According to HSE06 + spin-orbit coupling, holes in the valence band of AgThPO (space group P4/nmm, #129) has a S at carrier concentration 1e+18 cm⁻³ and T = 300 K of 322 μV/K, a S at carrier concentration 1e+19 cm⁻³ and T = 300 K of 146 μV/K and a S at carrier concentration 1e+20 cm⁻³ and T = 300 K of 53 μV/K.
According to r²SCAN + spin-orbit coupling, holes in the valence band of ReLi5N4 (space group Pmmn, #59) has a S at carrier concentration 1e+18 cm⁻³ and T = 300 K of 674 μV/K, a S at carrier concentration 1e+19 cm⁻³ and T = 300 K of 477 μV/K, a S at carrier concentration 1e+20 cm⁻³ and T = 300 K of 291 μV/K and a S at carrier concentration 1e+21 cm⁻³ and T = 300 K of 134 μV/K.
According to HSE06 + spin-orbit coupling, electrons in the conduction band of Al3GaN4 (space group Pm, #6) has a S at carrier concentration 1e+18 cm⁻³ and T = 300 K of -334 μV/K, a S at carrier concentration 1e+19 cm⁻³ and T = 300 K of -152 μV/K and a S at carrier concentration 1e+20 cm⁻³ and T = 300 K of -41 μV/K.
At the HSE06 + spin-orbit coupling level, electrons in the conduction band of SrBaTe2 (space group R-3m, #166) shows a S at carrier concentration 1e+18 cm⁻³ and T = 300 K of -482 μV/K, a S at carrier concentration 1e+19 cm⁻³ and T = 300 K of -287 μV/K, a S at carrier concentration 1e+20 cm⁻³ and T = 300 K of -115 μV/K and a S at carrier concentration 1e+21 cm⁻³ and T = 300 K of -29 μV/K.
At the r²SCAN + spin-orbit coupling level, electrons in the conduction band of MoCu2Se4 (space group I-42m, #121) (remark: The undoped crystal's own electrons and holes change the coefficient by 10 μV/K or more up to 10¹⁹ per cm³ at 900 K, and the second set's often at heavier doping and lower temperature too. Those values hang on the gap, and on giving electrons and holes the same relaxation time. r2SCAN usually makes a gap too narrow. HSE06 gives these bands a gap of 1.51 eV) shows a S at carrier concentration 1e+18 cm⁻³ and T = 300 K of -628 μV/K, a S at carrier concentration 1e+19 cm⁻³ and T = 300 K of -431 μV/K, a S at carrier concentration 1e+20 cm⁻³ and T = 300 K of -245 μV/K and a S at carrier concentration 1e+21 cm⁻³ and T = 300 K of -95 μV/K.
At the r²SCAN + spin-orbit coupling level, electrons in the conduction band of BaSb2 (space group P21/m, #11) (remark: The undoped crystal's own electrons and holes change the coefficient by 10 μV/K or more up to 10²⁰ per cm³ at 300 K, up to 10²⁰ at 600 K and up to 10²¹ at 900 K, and the second set's often at heavier doping and lower temperature too. Those values hang on the overlap, and on giving electrons and holes the same relaxation time. r2SCAN can close a real gap) shows a S at carrier concentration 1e+18 cm⁻³ and T = 300 K of -32 μV/K, a S at carrier concentration 1e+19 cm⁻³ and T = 300 K of -36 μV/K, a S at carrier concentration 1e+20 cm⁻³ and T = 300 K of -61 μV/K and a S at carrier concentration 1e+21 cm⁻³ and T = 300 K of -41 μV/K.
At the r²SCAN + spin-orbit coupling level, holes in the valence band of HfCu2Ba2Se5 (space group C2/m, #12) (remark: The undoped crystal's own electrons and holes change the coefficient by 10 μV/K or more up to 10¹⁸ per cm³ at 300 K, up to 10¹⁹ at 600 K and up to 10²⁰ at 900 K, and the second set's often at heavier doping and lower temperature too. Those values, of which some even have their sign reversed, hang on the gap, and on giving electrons and holes the same relaxation time. r2SCAN usually makes a gap too narrow. HSE06 gives these bands a gap of 0.67 eV) shows a S at carrier concentration 1e+18 cm⁻³ and T = 300 K of 329 μV/K, a S at carrier concentration 1e+19 cm⁻³ and T = 300 K of 237 μV/K, a S at carrier concentration 1e+20 cm⁻³ and T = 300 K of 103 μV/K and a S at carrier concentration 1e+21 cm⁻³ and T = 300 K of 53 μV/K.
According to r²SCAN + spin-orbit coupling, holes in Ba4BiAsO (space group I4mm) (remark: The undoped crystal's own electrons and holes change the coefficient by 10 μV/K or more up to 10¹⁸ per cm³ at 600 K and up to 10¹⁹ at 900 K, and the second set's often at heavier doping and lower temperature too. Those values hang on the gap, and on giving electrons and holes the same relaxation time. r2SCAN usually makes a gap too narrow. HSE06 gives these bands a gap of 0.70 eV) has a S at carrier concentration 1e+18 cm⁻³ and T = 300 K of 358 μV/K, a S at carrier concentration 1e+19 cm⁻³ and T = 300 K of 176 μV/K, a S at carrier concentration 1e+20 cm⁻³ and T = 300 K of 60 μV/K and a S at carrier concentration 1e+21 cm⁻³ and T = 300 K of 19 μV/K.
According to r²SCAN + spin-orbit coupling, electrons in NaInO2 (space group R-3m) has a S at carrier concentration 1e+18 cm⁻³ and T = 300 K of -340 μV/K, a S at carrier concentration 1e+19 cm⁻³ and T = 300 K of -157 μV/K and a S at carrier concentration 1e+20 cm⁻³ and T = 300 K of -44 μV/K.
At the HSE06 + spin-orbit coupling level, electrons in KHgAs (space group P63/mmc) shows a S at carrier concentration 1e+18 cm⁻³ and T = 300 K of -260 μV/K, a S at carrier concentration 1e+19 cm⁻³ and T = 300 K of -140 μV/K and a S at carrier concentration 1e+20 cm⁻³ and T = 300 K of -45 μV/K.
At the HSE06 + spin-orbit coupling level, electrons in the conduction band of tetragonal ZrSrO3 shows a S at carrier concentration 1e+18 cm⁻³ and T = 300 K of -537 μV/K, a S at carrier concentration 1e+19 cm⁻³ and T = 300 K of -342 μV/K, a S at carrier concentration 1e+20 cm⁻³ and T = 300 K of -165 μV/K and a S at carrier concentration 1e+21 cm⁻³ and T = 300 K of -52 μV/K.
At the HSE06 + spin-orbit coupling level, holes in the valence band of Ba3P14 (space group P21/c, #14) shows a S at carrier concentration 1e+18 cm⁻³ and T = 300 K of 610 μV/K, a S at carrier concentration 1e+19 cm⁻³ and T = 300 K of 413 μV/K, a S at carrier concentration 1e+20 cm⁻³ and T = 300 K of 227 μV/K and a S at carrier concentration 1e+21 cm⁻³ and T = 300 K of 77 μV/K.
According to r²SCAN + spin-orbit coupling, electrons in the conduction band of PdMgSr3O6 (space group R-3c, #167) (remark: The electrons are so heavy that they may hop rather than move in bands, which the calculation assumes) has a S at carrier concentration 1e+18 cm⁻³ and T = 300 K of -832 μV/K, a S at carrier concentration 1e+19 cm⁻³ and T = 300 K of -633 μV/K, a S at carrier concentration 1e+20 cm⁻³ and T = 300 K of -435 μV/K and a S at carrier concentration 1e+21 cm⁻³ and T = 300 K of -239 μV/K.
At the HSE06 + spin-orbit coupling level, holes in the valence band of Ga2SiTe (space group I-42d, #122) shows a S at carrier concentration 1e+18 cm⁻³ and T = 300 K of 377 μV/K, a S at carrier concentration 1e+19 cm⁻³ and T = 300 K of 211 μV/K, a S at carrier concentration 1e+20 cm⁻³ and T = 300 K of 92 μV/K and a S at carrier concentration 1e+21 cm⁻³ and T = 300 K of 34 μV/K.
According to HSE06 + spin-orbit coupling, holes in Zn2SnSiN4 (space group I-4) has a S at carrier concentration 1e+18 cm⁻³ and T = 300 K of 680 μV/K, a S at carrier concentration 1e+19 cm⁻³ and T = 300 K of 483 μV/K, a S at carrier concentration 1e+20 cm⁻³ and T = 300 K of 295 μV/K and a S at carrier concentration 1e+21 cm⁻³ and T = 300 K of 153 μV/K.
According to HSE06 + spin-orbit coupling, electrons in the conduction band of AlKP4O12 (space group C2/m, #12) has a S at carrier concentration 1e+18 cm⁻³ and T = 300 K of -416 μV/K, a S at carrier concentration 1e+19 cm⁻³ and T = 300 K of -224 μV/K and a S at carrier concentration 1e+20 cm⁻³ and T = 300 K of -75 μV/K.
According to r²SCAN + spin-orbit coupling, electrons in the conduction band of MgAg2O4 (space group I41/a, #88) (remark: The undoped crystal's own electrons and holes change the coefficient by 10 μV/K or more up to 10¹⁸ per cm³ at 900 K, and the second set's often at heavier doping and lower temperature too. Those values hang on the gap, and on giving electrons and holes the same relaxation time. r2SCAN usually makes a gap too narrow) has a S at carrier concentration 1e+18 cm⁻³ and T = 300 K of -584 μV/K, a S at carrier concentration 1e+19 cm⁻³ and T = 300 K of -387 μV/K, a S at carrier concentration 1e+20 cm⁻³ and T = 300 K of -198 μV/K and a S at carrier concentration 1e+21 cm⁻³ and T = 300 K of -68 μV/K.
At the r²SCAN + spin-orbit coupling level, holes in the valence band of Mg2OSe (space group Pmmn, #59) shows a S at carrier concentration 1e+18 cm⁻³ and T = 300 K of 615 μV/K, a S at carrier concentration 1e+19 cm⁻³ and T = 300 K of 417 μV/K, a S at carrier concentration 1e+20 cm⁻³ and T = 300 K of 220 μV/K and a S at carrier concentration 1e+21 cm⁻³ and T = 300 K of 44 μV/K.
At the r²SCAN + spin-orbit coupling level, holes in the valence band of ZnCd2O3 (space group Imm2, #44) (remark: The undoped crystal's own electrons and holes change the coefficient by 10 μV/K or more up to 10¹⁸ per cm³ at 300 K, up to 10²⁰ at 600 K and up to 10²⁰ at 900 K, and the second set's often at heavier doping and lower temperature too. Those values, of which some even have their sign reversed, hang on the gap, and on giving electrons and holes the same relaxation time. r2SCAN usually makes a gap too narrow. HSE06 gives these bands a gap of 1.25 eV) shows a S at carrier concentration 1e+18 cm⁻³ and T = 300 K of 427 μV/K, a S at carrier concentration 1e+19 cm⁻³ and T = 300 K of 451 μV/K, a S at carrier concentration 1e+20 cm⁻³ and T = 300 K of 269 μV/K and a S at carrier concentration 1e+21 cm⁻³ and T = 300 K of 113 μV/K.
At the r²SCAN + spin-orbit coupling level, holes in CaMg2As2 (space group P-3m1) shows a S at carrier concentration 1e+18 cm⁻³ and T = 300 K of 405 μV/K, a S at carrier concentration 1e+19 cm⁻³ and T = 300 K of 220 μV/K, a S at carrier concentration 1e+20 cm⁻³ and T = 300 K of 96 μV/K and a S at carrier concentration 1e+21 cm⁻³ and T = 300 K of 41 μV/K.
At the HSE06 + spin-orbit coupling level, electrons in the conduction band of alpha-KNO3 (space group Pnma, #62) shows a S at carrier concentration 1e+18 cm⁻³ and T = 300 K of -577 μV/K, a S at carrier concentration 1e+19 cm⁻³ and T = 300 K of -380 μV/K, a S at carrier concentration 1e+20 cm⁻³ and T = 300 K of -192 μV/K and a S at carrier concentration 1e+21 cm⁻³ and T = 300 K of -58 μV/K.
At the HSE06 + spin-orbit coupling level, holes in the valence band of SnLa2O2S3 (space group Pnma, #62) shows a S at carrier concentration 1e+18 cm⁻³ and T = 300 K of 478 μV/K, a S at carrier concentration 1e+19 cm⁻³ and T = 300 K of 286 μV/K, a S at carrier concentration 1e+20 cm⁻³ and T = 300 K of 134 μV/K and a S at carrier concentration 1e+21 cm⁻³ and T = 300 K of 75 μV/K.
At the r²SCAN + spin-orbit coupling level, electrons in the conduction band of BiGeF5 (space group P1, #1) shows a S at carrier concentration 1e+18 cm⁻³ and T = 300 K of -621 μV/K, a S at carrier concentration 1e+19 cm⁻³ and T = 300 K of -424 μV/K, a S at carrier concentration 1e+20 cm⁻³ and T = 300 K of -235 μV/K and a S at carrier concentration 1e+21 cm⁻³ and T = 300 K of -77 μV/K.
According to HSE06 + spin-orbit coupling, holes in α-SrCN2 (space group Pnma) has a S at carrier concentration 1e+18 cm⁻³ and T = 300 K of 612 μV/K, a S at carrier concentration 1e+19 cm⁻³ and T = 300 K of 414 μV/K, a S at carrier concentration 1e+20 cm⁻³ and T = 300 K of 219 μV/K and a S at carrier concentration 1e+21 cm⁻³ and T = 300 K of 93 μV/K.